Simulation summary

When YScBN3 (Pm) is calculated with r2SCAN meta-GGA, the average distance from the B site to its first coordination shell is 2.074 Å.